[HSE06-D3(BJ)//r2SCAN+rVV10] α-cristobalite SiO2(101) slab with 4.9 single Si–OH groups per square nanometer of surface, reaction O-Pd(acac)* + H2 → O-PdH* + Hacac (co-reactant's ligand exchange; following O-H* + Pd(acac)2 → O-Pd(acac)* + Hacac; the grafted Pd is bonded to one O and one OH of the surface), 1.63 nm² cell (remark: r2SCAN+rVV10 missed its lab check on barriers): reaction barrier with respect to the adsorbed initial state = 1.08 eV, ΔETS (vs. separated reactants) = 0.99 eV, reverse barrier from the adsorbed products = 0.97 eV, overall activation energy (maximum energy increase from any state to any later state, including desorption) = 1.14 eV